Simulation summary

- monoclinic Zn6TeS4Se (Cm): AK13 average electron effective mass 0.28 mₑ